compound & symmetry & method & result \\
\hline
C24H22CuN4O4 & P-1, triclinic & r²SCAN+rVV10 & cell volume per atom 9 Å3/atom \\
C10H15NO3 & P2_1, monoclinic & r²SCAN+rVV10 & nearest-neighbour bond length d(H–O) 0.97 Å; nearest-neighbour bond length d(C–H) 1.09 Å; nearest-neighbour bond length d(C–O) 1.23 Å; nearest-neighbour bond length d(C–N) 1.35 Å \\